## clean (110)-oriented GaAs surface, N atom (bonded to H and 2 C, and to Ga of the surface) of intact adsorbed HNMe2, coverage 0.74 per nm²
r2SCAN+rVV10 results
bond length N-H: 1.02 Å
bond length N-C: 1.48 Å
bond length N-Ga (to the surface): 2.13 Å
height above the adsorbate-free surface's top heavy atom: 1.3 Å

## OH-terminated amorphous SiO2 (4.1 OH nm⁻²), N atom (in C2H8NSi; bonded to H, C and Si; accepting an H bond from O) of the adsorbed product of the step O-SiH2(NEt2)* → O-SiH2(NHEt)* + CH2=CH2 (earlier: SiH2(NEt2)2 binds at O-H and loses NEt2 as HNEt2), coverage 0.69 per nm²
r2SCAN+rVV10 results
remark: one small patch, and a learned potential made the glass; the surface is metastable, as it has a lower form; the product may have lower forms
bond length N-H: 1.02 Å
bond length N-C: 1.49 Å
bond length N-Si: 1.75 Å
hydrogen-bond length from H to its acceptor (accepted from O): 1.68 Å
height above the adsorbate-free surface's top heavy atom: -0.6 Å

## AlN(0001) with a 3:4 ratio of adsorbed F to top-layer Al, N atom (bonded to 2 H and C, and to Al of the surface; donating 2 H bonds to F) of intact adsorbed aniline, coverage 1.00 per nm²
r2SCAN+rVV10 results
remark: the slab has an unscreened polarization field; a bond of the surface opens
bond length N-H: 1.03 Å
bond length N-C: 1.43 Å
bond length N-Al (to the surface): 1.97 Å
shortest hydrogen-bond length from H to its acceptor (donated to F): 2.17 Å
height above the adsorbate-free surface's top heavy atom: 0.1 Å

## silicon (100) surface (2×1) whose dimers each carry one hydrogen atom and one OH group, with all the groups on the same side of the row, N atom (in a molecule with no bond to the surface; bonded to H and 2 C; accepting an H bond from O, donating an H bond to O) of intact adsorbed HNMe2, coverage 0.85 per nm²
r2SCAN+rVV10 results
remark: the surface is metastable, as it has a lower form
bond length N-H: 1.02 Å
bond length N-C: 1.46 Å
hydrogen-bond length from H to its acceptor (accepted from O): 1.55 Å
hydrogen-bond length from H to its acceptor (donated to O): 1.99 Å
height above the adsorbate-free surface's top heavy atom: 1.5 Å